DFT results

1. BTiW in Cmcm, No. 63: r2SCAN E_surf for the lowest-energy termination of the most easily formed face in the B-rich limit 2.15 J m⁻², work function of the most stable termination of the lowest-energy surface in the B-rich limit 3.35 eV
2. BLaNi3 in Imma, No. 74: r2SCAN E_surf for the lowest-energy termination of the most easily formed face in the B-rich limit 1.15 J m⁻²